BaSrO2 (R-3m, rhombohedral) by r2SCAN → calculated min. direct gap 3.03 eV
V6RhSi (Pm-3, cubic) by Meep, on r²SCAN → WGP ER (λ = 193 nm) 17.4 dB, TM transmittance of the wire-grid polarizer at 193 nm 32 %
GdMn3V4O12 (Im-3) by r²SCAN+U → max. atomic moment 6.97 μB, saturation magnetization 1.52 T, energy of the lowest non-ferromagnetic order relative to the ferromagnetic state 1 meV per magnetic atom
LaEr2Si4(100) slab (Immm, orthorhombic) by r2SCAN → E_vac − E_F 3.5 eV